Computed values

| crystal | space group | method | static dielectric constant |
|---|---|---|---|
| CaMo2O4 | Pmmn | r²SCAN+U and HSE06 | 10.5 |
| ThTa2O7 | C2/m | r²SCAN | 30.1 |